Simulation summary

With ωB97X-D3(BJ), we obtain for the product complex of the gas-phase ligand exchange AlCl3 + Zn(C2H5)2 → Al(C2H5)Cl2 + Zn(C2H5)Cl (singlet) a S − S(separated reactants) at 298 K and 1 bar of -157.2 J/(mol K), a r_Cl–Zn (extra reactant–reactant bond) of 2.35 Å, a bond order (Mayer) of the additional Cl···Zn bonding interaction between the reactants of 0.53 and a Σq_Hirshfeld (atoms of reactant 1) of -0.12 e. Calculations on the jump of one matrix zirconium atom into an adjacent vacant zirconium site in Zr-Al compound ZrAl (space group Cmcm, No. 63) (hop length 4.08 Å, hop vector (0, 0.32, 0.5) in units of the lattice vectors a, b, c) with RPBE (remark: not checked against measurements) yield an energy barrier E_b of 3.42 eV. With rev-vdW-DF2, we obtain for Al(N(CH3)2)Cl adsorbed on Al-terminated θ-CuAl2(001) (remark: this method missed its lab check) a ΔE_f (vs. Al(s), CH4(g), NH3(g), HCl(g), H2(g)) of -1.18 eV. Calculations on a C dangling bond (backed by three Si) with added OH near the interface of SiO2 on the polar faces of 4H-SiC (1.0 Å into the 4H-SiC from interface 2, the C face, (000-1), of 4H-SiC against SiO2) with r²SCAN (remark: one site in one model; this method missed its lab check) yield an O-H bond length, charge state 0 of 0.969 Å, an ω_e of the O-H stretch, charge state 0 of 3593 cm⁻¹, an anharmonic O-H stretch wavenumber, charge state 0 of 3354 cm⁻¹, a harmonic ω(O-D) at charge state 0 of 2616 cm⁻¹ and an anharmonically corrected O-D stretch wavenumber for charge state 0 of 2489 cm⁻¹. With LC-ωPBE-D3(BJ)/SMD//B3LYP-D4, we obtain for Hf-N scission by OH⁻ at an oxidized Hf nitride surface (aqueous, cluster model Hf(OH)3-NHHf(OH)3) (extra explicit H2O: 3, etchant: 1 mol/L, reaction type: hydrolysis) (remark: this method missed its lab check; the metal has fewer neighbors than in many solids, so may react far more easily than its film; the metal may hold too few waters; ωB97M-V's barriers on metals are below measured ones; forms with a further bridge, which can be much lower, were left out) a ΔG‡(25 °C, largest rise from reactants or any earlier minimum) of 48.1 kJ mol⁻¹ and a base-10 logarithm of the per-bond Eyring rate in s⁻¹ at 25 °C and an etchant concentration of 1 mol L⁻¹ of 4.4. Calculations on AlH3Cl on the (111) surface of iridium with rev-vdW-DF2 (remark: this method missed its lab check; a bond is so stretched that an adsorbate may be little more than its pieces) yield a formation energy referenced to solid Al and gas-phase HCl and H2 of -4.83 eV. Calculations on RhH(PF3)4 on the (111) surface of rhodium with RPBE//rev-vdW-DF2 (remark: the same calculation in rev-vdW-DF2 missed its lab check; an adsorbed state has a lower form, perhaps behind a barrier) yield a surface binding energy of the adsorbate, E_b (negative if bound) of 1.43 eV and a formation energy ΔE_f with respect to solid rhodium and gaseous HF, PH3 and H2 of -4.17 eV. Calculations on the reaction MoO2Cl2 → MoO2Cl* + Cl* at a full inhibitor layer of bis(dimethylamino)dimethylsilane (bound by SiMe2(NMe2)2 → SiC6H17N2* + ½ H2; 1.9 per nm²) on clean ruthenium (0001) surface (surface cell area 1.57 nm²) with optB88-vdW//r²SCAN+rVV10 (remark: not checked against measurements; the inhibitors move aside, over an unknown barrier) yield an adsorbed-product state energy with respect to the isolated reactants of -2.45 eV. Calculations on fluorine incorporated in place of oxygen in an amorphous In-Zn-O network (In-to-Zn ratio of 2 to 1) (charge -1, as a fluoride ion, with two electrons trapped near it, with F bonded to Zn at 2.01 Å, In at 2.21 Å) with r²SCAN (remark: a learned potential made the glass; the ion has left its site, so it's more like an interstitial near a neutral vacancy; in a larger cell the conduction band may take its electrons) yield an ω_max of the defect (harmonic, host fixed) of 351 cm⁻¹ and a q_Bader of that F of -0.81 e. Calculations on vacant O site near the boundary between non-crystalline Al2O3 and non-crystalline SiO2 (3-coordinated site (all Al) in amorphous Al2O3, 1.2 Å away from interface 1) with r²SCAN (remark: one site in one model; a metastable level in HSE06; the same calculation in HSE06 missed its lab check) yield a thermodynamic charge-state transition energy (+1/0) measured from the valence band top of amorphous Al2O3 of 2.63 eV. With PBE0-D3(BJ), we obtain for gaseous FeF3 a d(Fe-F), centre to ligand of 1.749 Å, an IAO net atomic charge on the central iron atom of 1.94 e and a net Bader charge on the Fe center of 1.98 e. Calculations on a surface Ga atom (bonded to 3 N and F; 1.8 Å below the surface's top heavy atom; one of 6 alike) of GaN(0001), with three F for every four top Ga atoms with r²SCAN ΔSCF on r²SCAN+rVV10 geometries (remark: its lab check passed, but had no case like this; the slab has an unscreened polarization field; the slab's own field lowers the top's lines by roughly 0.2 eV against the substrate's) yield a Ga 2p3/2 binding energy shift relative to the substrate peak of 0.44 eV and a Ga 2p3/2 core-level shift excluding final-state screening, relative to the same line of the substrate of 0.00 eV. With HSE06 on r²SCAN geometries, we obtain for a Ga atom (neighbours O at 1.86, 1.89, 1.91, 1.91 and 2.29 Å; nearest metal Ga at 2.83 Å; 4.52 Å from the defect) at an O vacancy (charge +1; the missing O was bonded to 2 Ga and 1 Zn; nearest metals Zn at 1.9 Å, Ga at 1.9 Å, Ga at 2.5 Å, Ga at 3.1 Å and Ga at 3.2 Å) in amorphous Ga-Zn oxide (Ga:Zn = 2:1) (remark: not checked against measurements; a learned potential made the glass; this method's Ga and In couplings were 30 to 70% too small in two measured radicals; the isotropic part lacks core polarization; this form is never the stable one in HSE06) a ⁶⁹Ga isotropic HFC constant of 44.2 MHz, a principal ⁶⁹Ga hyperfine coupling constant of smallest magnitude of 42.4 MHz, a ⁶⁹Ga hyperfine tensor eigenvalue of second-largest magnitude of 42.7 MHz and a principal value of A(⁶⁹Ga) with the largest magnitude of 47.4 MHz. Calculations on Bi_i in CDO (SiCOH), CH3/Si = 2/3 (total charge -1, E_F halfway between the band edges, sample mean over cells with the metal at each cell's lowest-energy site) with r²SCAN (remark: not checked against measurements; the glass is a bond-switching model) yield a formation energy with μ_Bi = E(bulk Bi) of 4.03 eV and a solution energy relative to an isolated Bi atom of 1.75 eV. Calculations on the N-H pair (N_i–H_i) in monoclinic hafnium oxide (charge -1, spin 1/2, about C1 symmetry, nucleus: O with 1 N at 2.06 Å, 3 Hf at 2.09 to 2.15 Å and 1 H at 2.26 Å, 2.06 Å from the atom with the most spin) with r²SCAN on HSE06 geometries (remark: this charge is never the stable one) yield a ¹⁷O quadrupolar coupling constant C_Q of -2.90 MHz and a Voronoi atomic spin population ρ of 0.328 electrons. With LAK on r²SCAN geometries, we obtain for an In atom (bonded to 5 O at 2.02 to 2.49 Å) in a-In-Ga-O (cation ratio In:Ga = 1:1) (defect-free, melt-quenched sample 3) (remark: such values missed their lab check, which had only other elements; a learned potential made the glass) a QCC C_Q for In-115 of 306 MHz. Calculations on substitutional Ge on the Si site (Ge_Si) in MoSi2 (molybdenum disilicide) (space group I4/mmm, No. 139) with r²SCAN + defect scattering theory (remark: not checked against measurements; only the initial slope, as a whole at.% may add far less) yield a Δρ_0,avg/c in the dilute limit of 0.153 μΩ cm per at.%, a Δρ_0,a/c in the dilute limit of 0.102 μΩ cm per at.% and a Δρ_0,c per at.% in the dilute limit of 0.254 μΩ cm per at.%. Calculations on dissociation of adsorbed AlHCl2 into AlHCl* and Cl* on Al-terminated Al3Ti(110) with r²SCAN+rVV10//rev-vdW-DF2 (remark: the same calculation in rev-vdW-DF2 missed its lab check) yield an energy barrier for the surface reaction from the adsorbed initial state of 0.37 eV and a TS energy vs. gas-phase reactant of -1.75 eV. Calculations on water-induced Al–O bond scission in aqueous Al(OH)2(H2O)-OAl(OH)2(H2O) (a molecular model of Al2O3) (hydrolyzed in pure water, 3 more waters included explicitly) with LC-ωPBE-D3(BJ)/SMD//B3LYP-D4 (remark: this method missed its lab check; the change with temperature is unreliable; the metal has fewer neighbors than in many solids, so may react far more easily than its film; the metal may hold too few waters; ωB97M-V's barriers on metals are below measured ones; forms with a further bridge, which can be much lower, were left out) yield a log10 of the pseudo-first-order Eyring rate constant per bond in s⁻¹ at 80 °C in pure water of 7.4 and a log10 of the pseudo-first-order Eyring rate constant per bond in s⁻¹ at 160 °C in pure water of 6.5. With GGA-PBEsol, we obtain for a substitutional Cr dopant (Cr_Al) in Al (aluminum) (space group Fm-3m, No. 225) (remark: it's magnetic in only some functionals) a Cr defect site moment along the supercell's total magnetic moment of 2.00 Bohr magnetons. With PBE0-D3(BJ) on r²SCAN+rVV10 geometries, we obtain for the reaction Si-CH3 + H2O → Si-OH + CH4 of one molecule with one Si-CH3 bond in carbon-doped oxide (SiCOH) with one CH3 per Si (amorphous Si22C22O33H66 model) (one site picked for a low-lying product, d(Si–C) = 1.83 Å, attacked Si bound to 3 O + 1 C, leaving C to 3 H + 1 Si, ∠Si–C–X = 108°, 111°, 113°) (remark: not checked against measurements; the glass is a bond-switching model) an energy of the pre-reaction complex relative to the gas-phase molecule and the bare glass of -0.05 eV. Calculations on trivalent Si center back-bonded to two Si atoms and one O atom near the Si(001)/SiO2 interface (1.2 Å into the Si from interface 1, total charge 0, reaction: Si• + H2O → Si-OH + H) with r²SCAN+rVV10 (remark: one path at one site in one model; the released atom ends up bonded, not free; an end point may not be fully relaxed; not checked against measurements) yield an energy change from the isolated neutral dangling bond and gaseous H2O to the final state of -1.24 eV. With ωB97M-V//ωB97X-D3(BJ), we obtain for the electron-impact fragmentation of Rh(CO)3 gas into the anion Rh(CO)2⁻ and the cation CO⁺ (remark: not checked against measurements; unsure, as CCSD(T) disagrees) a thermodynamic threshold energy at 0 K of 13.65 eV. With r²SCAN+rVV10, we obtain for AlH3(NEtMe2) adsorbed on α-cristobalite SiO2(101) with 4.9 single silanols per nm² (0.61 intact molecules per nm²) (remark: this method missed its lab check) an adsorption energy, negative when adsorption is favourable of -0.84 eV. Calculations on an isolated pair of neutral W and Os atoms (lowest electronic state found, spin-unrestricted) with scalar-relativistic PBE0 (remark: unlike r2SCAN's) yield a number of spin-up minus spin-down electrons with the atoms 0.45 Å apart of 0.00. With LAK ΔSCF on r²SCAN geometries, we obtain for an In atom (with a share of the trapped electrons; neighbours O at 2.10, 2.25, 2.33 and 2.40 Å; nearest metal In at 2.82 Å; 2.94 Å from the defect) at interstitial H (charge -1; as a hydroxyl; nearest metals In at 2.6 Å, In at 2.7 Å, In at 2.9 Å, In at 2.9 Å and Ga at 3.2 Å) in a-In–Ga–Zn–O with cation ratio In:Ga:Zn = 3:2:1 (remark: not checked against measurements; a learned potential made the glass; it may ionize in a larger cell; metals trap two of the electrons, and in HSE06 such forms are almost never as stable as charge +1; without the cell's charged background, about 0.2 eV higher per unit of positive charge) an In 3d core-level binding energy shift relative to the In average in the defect-free film of -0.17 eV. Calculations on a surface Mo atom (bonded to 10 Mo, and to 3 C of the adsorbate; 0.2 Å above the adsorbate-free surface's top heavy atom) beside the adsorbed product of the step Pt(MeCp)Me3 → Pt(MeCp)Me2* + Me* on bare Mo(110) (coverage 0.89 per nm²) with RPBE ΔSCF on r²SCAN+rVV10 geometries (remark: its lab check passed, but had no case like this; the product may have lower forms) yield a Mo 3d5/2 BE (vs. E_F, one-point calibration to experiment) of 227.85 eV and a Mo 3d5/2 binding energy shift relative to the substrate peak of -0.05 eV. With r²SCAN+rVV10, we obtain for a Cl atom (in ClMoO2; bonded to Mo, and to Ti of the surface) of the adsorbed product of the step MoO2Cl2 → MoO2Cl* + Cl* on clean rutile-TiO2(110) slab (coverage 0.87 × 10¹⁴ cm⁻²) (remark: the product may have lower forms) a Cl–Mo bond length of 2.43 Å, a chlorine–titanium bond distance to the surface of 2.60 Å and a vertical position with respect to the top non-H surface atom prior to adsorption of 1.2 Å. With r²SCAN + a Boltzmann size-effect model, we obtain for hcp magnesium (space group P63/mmc, No. 194) ((10-11) single crystal, transport along [-12-10], fully diffuse surface scattering (p = 0)) a resistivity at 295 K for a film thickness of 5 nm of 12.5 micro-ohm cm, a resistivity at 295 K for a film thickness of 10 nm of 8.79 micro-ohm cm and a resistivity at 295 K for a film thickness of 20 nm of 6.68 micro-ohm cm. With scalar-relativistic ωB97M-V, we obtain for a neutral Sc atom interacting with a neutral Ru atom in vacuum (energies in the center-of-mass system, collision at zero impact parameter, lowest state found) (remark: not checked against measurements) a distance of closest approach at 1 eV of 1.546 Å, a distance of closest approach at 3 eV of 1.493 Å, a distance of closest approach at 10 eV of 1.380 Å, a distance of closest approach at 30 eV of 1.222 Å, a distance of closest approach at 100 eV of 1.003 Å and a distance of closest approach at 300 eV of 0.799 Å. Calculations on AlN(10-10), with one OH on each top Al and one H on each top N, after adsorbing 6.5 HCl per nm² (0.93 nm² supercell) with r²SCAN+rVV10 (remark: a rebuilt layer, which a real surface needn't reach; from a provisional projection; the starting surface has a lower form) yield a baseline mean ICOHP per surviving Al–N back bond, prior to modification, surface Al that goes on to bond 1 added Cl of -5.44 eV and a back-bond strength as mean ICOHP after modification, intact Al–N bonds of surface Al bonded to 1 added Cl of -5.41 eV. Calculations on polar orthorhombic (Pca21) Hf0.5Zr0.5O2 with Ti on 6.25% of the cation sites (stress-free, one quasi-random Hf15Zr15Ti2O64 cell, uniform polarization reversal with oxygen crossing the cation planes, through Pbcm) with r²SCAN+rVV10 (remark: not checked against measurements) yield an activation barrier for ferroelectric switching of 135.2 meV per formula unit, a ΔE between final and initial polarization states, E_final − E_initial, with dopants kept on their original sites of 0.4 meV per formula unit and a spontaneous polarisation along c, taken as half the switched charge of 68.4 μC cm⁻².